First-principles data

| crystal | symmetry | case | functional | remark | result |
|---|---|---|---|---|---|
| water-induced Si–H bond rupture in Si(GeH3)2(OH)–H, a cluster model for SiGe, in aqueous solution | - | model with 3 extra explicit waters, reacting associatively in pure water | r²SCAN-D4/SMD//B3LYP-D4 | this method missed its lab check; in ωB97M-V/SMD it lies below a neighboring minimum, so is no barrier from that side | Gibbs free energy of the first transition state (Si-O bond formation and 2 H transfers) relative to the separated reactants at 25 °C 68.0 kJ/mol |
| SiH3SiH2(ads) → SiH3(ads) + SiH2(ads) on ScSi(010) (Sc/Si termination, cell axes c < a < b) | - | - | rev-vdW-DF2 | this method missed its lab check | ETS − EIS, with the adsorbed reactant as initial state 0.67 eV |
| GaN capped with SiO2 on its polar surfaces | - | Ga atom (bonded to 4 N at 1.94 to 1.97 Å; 3.0 Å from the defect's centre; 5.9 Å into the GaN from the interface at the Ga face (0001) of GaN) at interstitial H (charge +1; 4.7 Å into the GaN from the interface at the Ga face (0001) of GaN) in a stack | PBEsol ΔSCF on HSE06 geometries | atoms' shifts narrowly missed their lab check; one small model of the interface | ΔEB(Ga 2p) relative to the same atom in the defect-free system 0.35 eV; ΔEB^initial(Ga 2p) vs. the same atom without the defect 0.35 eV; final-state (screening) contribution to the Ga 2p binding energy shift relative to the same atom in the defect-free structure 0.00 eV |
| amorphous InGaZnO4 of low density (5.53 g/cm³) | - | In atom (bonded to 5 O; to 6 O without the defect; 2.44 Å from the defect) at an O vacancy holding one H (charge +1; as H on metal; the missing O was bonded to 3 In and 1 Ga; nearest metals Ga at 1.9 Å, In at 2.2 Å, In at 2.4 Å, In at 2.6 Å and Zn at 3.3 Å) | r2SCAN | not checked against measurements; a learned potential made the glass; includes a lasting rearrangement of the glass; without the cell's charged background, about 0.2 eV higher per unit of positive charge; with the core hole its sign may differ | initial-state In 1s core-level binding energy shift relative to the In average in the defect-free film -0.05 eV; In 1s binding energy shift without final-state effects, relative to the same atom in the absence of the defect -0.02 eV |
| gas-phase reaction MoO2(acac)2 → MoO2(acac) + acac | - | acac: acetylacetonate | a collision-limit estimate on PBE0-D3(BJ) with Lindemann falloff | not checked against measurements | decadic logarithm of the maximum rate coefficient in s⁻¹ at 300 °C in 100 Pa of N2 -5.8 |
| gaseous SnMe3(dmp) | - | name: (3-dimethylaminopropyl)trimethyltin | r²SCAN-D4//ωB97X-D3(BJ) | not checked against measurements | vertical ionisation energy (VIE) 7.58 eV; IE_ad (rearranged cation structure) 6.91 eV |
| Br in place of one Si atom 0.6 Å below the Si-terminated hexagonal MoSi2(10-11) surface | - | Br does not stay on-site when relaxed | rev-vdW-DF2 | this method missed its lab check on pure metals | E_sub (Br from HBr(g) − ½H2(g), Si to Si(s)) -0.48 eV; ΔE_seg (this site minus the equivalent site at 4.5 Å depth) -4.53 eV |
| the gas-phase dissociative electron attachment e⁻ + MoO2(NEtMe) → MoO2 + NEtMe⁻ | - | - | B2GP-PLYP-D3(BJ)//ωB97X-D3(BJ) | not checked against measurements | reaction threshold energy from thermochemistry at 0 K 3.45 eV |
| BH3 + Br → BH2 + HBr reaction with all species adsorbed on Mo(111) | - | - | harmonic transition-state theory on RPBE//rev-vdW-DF2 | only an estimate, as no saddle converged | log10 of the forward rate constant in s⁻¹ at 200 °C, per site at unit coverages -11.5; log10 of the forward rate constant in s⁻¹ at 300 °C, per site at unit coverages -7.1; log10 of the forward rate constant in s⁻¹ at 400 °C, per site at unit coverages -4.0; log10(k_rev/s⁻¹) at 300 °C, per site at unit coverages 10.0 |
| free pair of neutral zirconium and lanthanum atoms | - | most stable electronic state found within the spin-unrestricted approach | scalar-relativistic r²SCAN | - | ⟨S²⟩ at 1.4 Å 3.76; ⟨S²⟩ at 1.5 Å 3.76; ⟨S²⟩ at 1.6 Å 3.76; ⟨S²⟩ at 1.8 Å 0.76; ⟨S²⟩ at 2 Å 0.76; ⟨S²⟩ at 2.2 Å 1.11 |
| lithium- and zirconium-codoped wurtzite GaN, with 4.17% and 8.33% of cation sites occupied, respectively | - | cell relaxed to zero stress, single Ga42Zr4Li2N48 SQS, lowest-energy polarization inversion path found with no imposed uniformity, 48 f.u. | r²SCAN+rVV10 | - | V‡ per cation site 23.82 Å^3; axial ratio c/a at the transition state 1.636; calculated Eg (at the transition state) 1.90 eV |
| gaseous WF5(NHtBu) | - | name: (tert-butylamido)pentafluorotungsten | binary-encounter-Bethe (BEB) theory on Hartree-Fock orbitals with an ωB97M-V threshold | not checked against measurements; Hartree-Fock's electronic state may differ from DFT's | total electron-impact ionization cross section Q_ion(100 eV) 18.9 Å²; total electron-impact ionization cross section Q_ion(200 eV) 16.6 Å²; total electron-impact ionization cross section Q_ion(500 eV) 10.5 Å²; total electron-impact ionization cross section Q_ion(1000 eV) 6.60 Å² |
| wurtzite BeO | P6_3mc | Li at an interstitial site, defect charge of +1 | PBEsol | - | Li–O distance to the 3 nearest O neighbors 1.78 Å; spring constant along the Li–O axis for each of the 3 nearest O atoms 5.0 eV/Å²; Li–Be distance to the 3 nearest Be neighbors 1.91 Å; spring constant along the Li–Be axis for each of the 3 nearest Be atoms 6.4 eV/Å²; d(Li–O) for the 4th–6th nearest O atoms 2.02 Å; k_stretch(Li–O) for the 4th–6th nearest O -0.1 eV/Å² |
| amorphous In-Ga-Zn oxide (In:Ga:Zn = 3:1:1) | - | In atom (neighbours O at 2.01, 2.04, 2.06 and 2.16 Å; nearest metal Ga at 3.13 Å; 2.31 Å from the defect) at an O vacancy (charge +1; the missing O was bonded to 2 In and 1 Ga; nearest metals In at 1.7 Å, Ga at 2.0 Å, In at 2.3 Å, In at 3.0 Å and In at 3.4 Å) | HSE06 on r²SCAN geometries | not checked against measurements; a learned potential made the glass; it may ionize in a larger cell; this method's Ga and In couplings were 30 to 70% too small in two measured radicals; the isotropic part lacks core polarization; this form is never the stable one in HSE06 | isotropic hyperfine interaction with the indium-115 nucleus 247 MHz; ¹¹⁵In A-tensor principal value (smallest by absolute value) 234 MHz; ¹¹⁵In hyperfine coupling tensor principal component (intermediate in magnitude) 236 MHz; largest-magnitude principal value of the ¹¹⁵In hyperfine tensor 271 MHz |
| Zn,O-codoped wurtzite Al0.75Sc0.25N with 2.08% of the cation sites occupied by Zn and 2.08% of the anion sites by O | - | 0 GPa, Al35Sc12ZnN47O quasirandom supercell, single configuration | r²SCAN+rVV10 | - | unit-cell volume per cation site 22.49 Å^3; ratio of lattice constants c/a 1.557; u_avg (wurtzite internal parameter) 0.3898 |
| bare Co(0001) surface | - | reaction [C6H17N2Si]* + Hf(NMe2)4 → NMe2* + [C6H17N2Si]Hf(NMe2)3* (Hf(NMe2)4 = tetrakis(dimethylamido)hafnium) at a full inhibitor layer of bis(dimethylamino)dimethylsilane (bound by SiMe2(NMe2)2 → SiC6H17N2* + ½ H2; 0.7 per nm²), surface cell area 1.47 nm², p = 10 Pa | transition-state theory on optB88-vdW//r²SCAN+rVV10 | not checked against measurements; from a constrained structure, not a true saddle; the final products' energy is unknown; with estimated vibrations | log10 of the net rate per site in s⁻¹ at 150 °C, for this reaction in the absence of competing ones -19.8; log10 of the net rate per site in s⁻¹ at 250 °C, for this reaction in the absence of competing ones -14.4; log10 of the net rate per site in s⁻¹ at 350 °C, for this reaction in the absence of competing ones -12.9 |
| aqueous half-reaction [VOF4(H2O)]⁻ + e⁻ ⇌ [VOF4]²⁻ + H2O | - | - | LC-ωPBE-D3(BJ)/SMD//B3LYP-D4 with no outer waters and a literature proton hydration energy | the same calculation in ωB97M-V/SMD missed its lab check; the method's mean absolute error on like measurements is 0.44 V | standard potential E° vs. SHE 0.69 V |
| zinc-blende CdS | F-43m | interstitial As, in the growth that favours it most, with chemical potentials relative to the elements of 0 eV for As | r²SCAN with HSE06 band edges | a lower state may be missing; not checked against measurements | formation energy in the +2 charge state with the Fermi level at the valence band maximum 0.75 eV; formation energy in the +1 charge state with the Fermi level at the valence band maximum 1.51 eV; formation energy in the 0 charge state with the Fermi level at the valence band maximum 3.00 eV; formation energy for EF in the middle of the band gap 2.57 eV |
| pristine Cu(111) | - | surface Cu atom (bonded to 9 Cu, and to Fe of the adsorbate; 0.1 Å above the adsorbate-free surface's top heavy atom) beside reacted Fe(CO)5 (split into C4FeO4 (on Cu) and CO (on Cu)), adsorbate coverage of 1.14 per nm² | r²SCAN+rVV10 | other products may be lower | Cu-Cu bond length (min) 2.51 Å; longest Cu–Cu bond length 2.57 Å; Cu–Fe bond length to the adsorbate 2.64 Å |
| free pair of neutral niobium and cesium atoms | - | most stable electronic state found, E = 0 for the dissociated atoms | scalar-relativistic Hartree-Fock | not checked against measurements | V(r = 0.8 Å) 659.7 eV; V(r = 0.9 Å) 428.4 eV; V(r = 1 Å) 288.1 eV; V(r = 1.1 Å) 197.0 eV; V(r = 1.2 Å) 136.1 eV; V(r = 1.3 Å) 94.57 eV |
| LaNiSi | I41md | r2SCAN structure | HSE06 | - | mean Fermi velocity vF 4.24 ×10⁵ m/s |
| gas-phase dissociative ionization e⁻ + Si(vinyl)Cl3 → SiCl3⁺ + C2H3 + 2 e⁻ | - | - | CCSD(T)//ωB97X-D3(BJ) | not checked against measurements | reaction threshold energy from thermochemistry at 0 K 12.16 eV |
| gas-phase reaction MoF3(OH)2 → MoF2(OH)2 + F | - | - | ωB97M-V//PBE0-D3(BJ) in PySCF | - | ΔH_diss(298 K) of the bond 424.9 kJ/mol |
| NaLuPd6O8 | Pm-3 | r2SCAN structure | r²SCAN + SOC + Boltzmann transport with a constant mean free path | the same calculation in r2SCAN missed its lab check; it has a gap, or nearly one, in some functional, so may be no metal | weak-field ordinary Hall coefficient at 295 K 5.59 ×10⁻¹⁰ m³/C |